Simulation summary

Compound; System; Functional; Remark; Result
amorphous gallium zinc oxide with an atomic Ga:Zn ratio of 1:1; O atom (bonded to 3 Ga at 1.86 to 1.89 Å), defect-free, melt-quenched sample 8; r2SCAN; "such values missed their lab check; a learned potential made the glass"; "¹⁷O quadrupolar coupling constant C_Q 5.43 MHz; quadrupolar asymmetry 0.34"
amorphous phase of In-Ga-Zn-O with 2:3:1 cation stoichiometry; "O atom (bonded to 2 In and 1 Ga; 3.73 Å from the defect) at an O vacancy (charge 0; the missing O was bonded to 3 In; nearest metals In at 1.8 Å, In at 2.0 Å, In at 2.5 Å, Zn at 3.4 Å and Ga at 3.5 Å)"; LAK on r2SCAN geometries; "such values missed their lab check; a learned potential made the glass; the sign means little, as η is near 1"; ¹⁷O quadrupolar coupling constant C_Q -3.81 MHz
amorphous indium gallium oxide with an atomic In:Ga ratio of 1:2; O atom (bonded to 3 Ga at 1.82 to 2.31 Å), defect-free, melt-quenched sample 3; r2SCAN; "such values missed their lab check; a learned potential made the glass"; "¹⁷O quadrupolar coupling constant C_Q 5.15 MHz; quadrupolar asymmetry 0.30"
amorphous gallium zinc oxide with an atomic Ga:Zn ratio of 5:1; O atom (bonded to 3 Ga at 1.80 to 2.25 Å), defect-free, melt-quenched sample 6; HSE06 on r2SCAN geometries; "such values missed their lab check; a learned potential made the glass"; ¹⁷O quadrupolar coupling constant C_Q 5.17 MHz